Within PBEsol, Ag2CdMgCs2S4 (C222) is found to have a CBM effective mass of 0.45 m_e.